First-principles data

With r²SCAN+rVV10//rev-vdW-DF2, we obtain for the elementary step Al(CH3)2Cl2* + Rh(PF3)2* → Rh(CH3)(PF3)2* + Al(CH3)Cl2* on Al/Rh-terminated RhAl(110) (remark: this method puts whole depositions too far uphill) a reaction energy with each species adsorbed separately of 0.04 eV.